Calculated properties

Crystal; Symmetry; Theory; Result
Ge2HfSiN4O2; P1; SevenNet-l3i5 (machine-learned potential); "shear modulus (Hill average) 42.28 GPa; Young's modulus (Hill average) 107.6 GPa; highest zone-centre vibration of the computed cell 935.0 cm⁻¹; Poisson's ratio (Hill average) 0.272; longitudinal speed of sound in a polycrystal 5.287 km/s; transverse speed of sound in a polycrystal 2.958 km/s"
ordered ZnS0.8Se0.2; #160; Stillinger-Weber (force field); "shear modulus (Hill average) 27.10 GPa; Young's modulus (Hill average) 73.31 GPa; elastic constant C11 118.4 GPa; elastic constant C12 63.26 GPa; elastic constant C13 63.39 GPa; elastic constant C33 130.0 GPa"
GeBi2Te4; #160; DFT (LDA); "shear modulus (Hill average) 26.85 GPa; Young's modulus (Hill average) 66.35 GPa; elastic constant C11 84.68 GPa; elastic constant C12 21.71 GPa"
intermetallic AgPtAu; #15; EAM (force field); "shear modulus (Hill average) 40.55 GPa; Young's modulus (Hill average) 113.1 GPa; highest zone-centre vibration of the computed cell 195.9 cm⁻¹; energy of mixing from Ag2Au and Pt2Au in the C2/c structure 105.5 meV/atom; Poisson's ratio (Hill average) 0.394; longitudinal speed of sound in a polycrystal 3.644 km/s"
ordered YSc0.5In0.5N2; #160; PET-MAD-S 1.6+D3(BJ) (machine-learned potential); "shear modulus (Hill average) 108.3 GPa; Young's modulus (Hill average) 267.8 GPa; elastic constant C11 329.5 GPa; elastic constant C12 95.95 GPa; elastic constant C13 82.79 GPa; elastic constant C33 340.9 GPa"
In3P2Sb; #21; PET-OMAD-S+D3(BJ) (machine-learned potential); "shear modulus (Hill average) 25.89 GPa; Young's modulus (Hill average) 67.91 GPa; Poisson's ratio (Hill average) 0.311; Vickers hardness (empirical estimate) 3.909 GPa"
ScGaO3 (scandium gallium oxide); #155; MACE-MPA-0 (machine-learned potential); "shear modulus (Hill average) 76.43 GPa; Young's modulus (Hill average) 200.5 GPa; elastic constant C11 304.9 GPa; elastic constant C12 140.8 GPa; elastic constant C13 112.0 GPa; elastic constant C33 264.7 GPa"
AuCu2AsSe3S; #8; PET-OMat-S (machine-learned potential); "shear modulus (Hill average) 10.31 GPa; Young's modulus (Hill average) 29.25 GPa; highest zone-centre vibration of the computed cell 280.2 cm⁻¹; energy of mixing from AuCu2AsS4 and AuCu2AsSe4 in the P-42m structure 2.770 meV/atom"
ordered Mo0.5W0.5SiO4; #71; PET-OMat-S (machine-learned potential); "shear modulus (Hill average) 123.1 GPa; Young's modulus (Hill average) 311.1 GPa; highest zone-centre vibration of the computed cell 837.8 cm⁻¹; energy of mixing from MoSiO4 and WSiO4 in the Cmmm structure -9.326 meV/atom; Poisson's ratio (Hill average) 0.263; longitudinal speed of sound in a polycrystal 7.741 km/s"
TiCrSe2 (titanium chromium selenide); #164; PET-OMat-S (machine-learned potential); "shear modulus (Hill average) 46.19 GPa; Young's modulus (Hill average) 114.0 GPa; elastic constant C11 114.8 GPa; elastic constant C12 42.00 GPa; elastic constant C13 50.76 GPa; elastic constant C33 131.1 GPa"
CsCl-type RhAl; -; PET-MAD-S 1.6 (machine-learned potential); "shear modulus (Hill average) 107.7 GPa; Young's modulus (Hill average) 267.6 GPa; elastic constant C11 305.3 GPa; elastic constant C12 107.9 GPa; elastic constant C44 114.1 GPa; Poisson's ratio (Hill average) 0.243"
ordered InP0.5Sb0.5; #156; PET-OMAD-S (machine-learned potential); "shear modulus (Hill average) 20.65 GPa; Young's modulus (Hill average) 54.44 GPa; elastic constant C11 78.14 GPa; elastic constant C12 39.29 GPa; elastic constant C13 28.87 GPa; elastic constant C33 99.55 GPa"